r2SCAN predicts that SrGa₄Al₂ (Immm, #71) has a plasma frequency ωp of 5.00 eV, a square root of the mean-square Fermi velocity of 8.14 ×10⁵ m/s, a ρ·λ of 17.9 ×10⁻¹⁶ Ω m², an ωp,min of 2.64 eV, a largest principal plasma frequency of 5.96 eV and a product of resistivity and electron mean free path along the most favourable axis of 13.6 ×10⁻¹⁶ Ω m². r2SCAN+U gives K₂TlUBr₈ (P2/m, #10) a formation energy of -1.48 eV atom⁻¹. r2SCAN gives Ru₄RhPt₄ (I4/mmm, #139) an interband imaginary permittivity ε″ at 3 eV of 19 and an interband imaginary permittivity ε″ at 5 eV of 4.9. r2SCAN predicts that tetragonal gadolinium niobate has a hole effective mass in the ab plane of 2.4 m0 and a hole effective mass along c of 6.4 m0. r2SCAN gives NbNiRu (Amm2, #38) (remark: metallic, and in good metals electrons carry most of the heat) a ratio of bulk modulus to shear modulus of 2.62, a speed of sound (longitudinal) of 6.06 km/s, a transverse acoustic velocity of 3.05 km/s, a Debye velocity of 3.42 km/s, a TD of 423 K and a κph,min of 1.2 W/m-K. r2SCAN predicts that ThCo₂Ge₂ (I4/mmm, #139) has a (ρλ)_max (worst transport axis) of 16.1 ×10⁻¹⁶ Ω m² and a degree of transport spin polarisation of 37 %. r2SCAN with spin–orbit coupling predicts that MnSeS (C2/m, #12) has a MAE density of 0.25 MJ/m³, an E_MAE of 0.097 meV per magnetic atom, an anisotropy field of 1.1 T, a dimensionless magnetic hardness (κ) of 0.98, a theoretical maximum energy product of 66 kJ/m³ and a spin magnetization of 0.58 T. r2SCAN predicts that antiperovskite La₃AlC has a reflectivity for light of wavelength 450 nm of 47 %, a reflectivity for light of wavelength 550 nm of 50 %, a reflectivity for light of wavelength 633 nm of 57 % and a reflectivity for light of wavelength 650 nm of 58 %. r2SCAN gives Ti₂Pt₂Au (P4/mbm, #127) a reflectivity for light of wavelength 450 nm of 45 %, a reflectivity for light of wavelength 550 nm of 54 %, a reflectivity for light of wavelength 633 nm of 55 % and a reflectivity for light of wavelength 650 nm of 55 %. r2SCAN+U predicts that gillespite-type CaCrSi₄O₁₀ has a mean atoms-in-molecules (AIM) basin volume for Ca of 12.1 Å^3, a mean atoms-in-molecules (AIM) basin volume for Cr of 15.2 Å^3, a mean atoms-in-molecules (AIM) basin volume for Si of 2.7 Å^3 and a mean atoms-in-molecules (AIM) basin volume for O of 16.8 Å^3. r2SCAN predicts that Sc₂Fe₉Al₈ (R3̄m, #166) has a μ_Sc of -0.39 μB. r2SCAN gives Zr2CSe (R3m) a bare conduction-electron plasma energy Ep of 1.71 eV, an unscreened plasma energy (minimum over polarisation directions) of 1.35 eV, a lowest plasmon frequency of 19.66 eV, an αs (opaque sample) of 53 %, a daylight transmittance of a 10 nm film of 37 % and a hyperbolic spectral bandwidth Δ(ħω) of 0.00 eV.